Calculated properties

optB86b-vdW run on MgCdCu3Ga in P63mc (remark: doubtful: it includes the strain energy of another functional's geometry) finished: ΔEf = -0.2 eV atom⁻¹
vdW-DF3-opt1 run on Zr2PtGe in P21/m (remark: doubtful: it includes the strain energy of another functional's geometry) finished: ΔEf = -0.9 eV atom⁻¹
r2SCAN+D3(BJ) run on YScAlN3 in Cm (remark: doubtful: it includes the strain energy of another functional's geometry) finished: ΔEf = -1.7 eV atom⁻¹
DFT (PBEsol) run on ordered Mg0.25Cd0.75S0.25Te0.75 in R3m finished: ΔEf = -0.5 eV atom⁻¹
DFT-LDA run on ordered BiSbS0.5Te2.5 in Cm, sheet, thickness 1 layer finished: ΔEf = -0.1 eV atom⁻¹
HSE06 hybrid DFT run on V3Mo5 in P4/mmm finished: ΔEf = -0.1 eV atom⁻¹
DFT-LDA run on RhPd2Cu5 in I4/mmm (remark: doubtful: it includes the strain energy of another functional's geometry) finished: ΔEf = 0.0 eV atom⁻¹
N12 run on Ca2Zn7Cu5Ge4 in Fmm2 (remark: doubtful: it includes the strain energy of another functional's geometry) finished: ΔEf = -0.2 eV atom⁻¹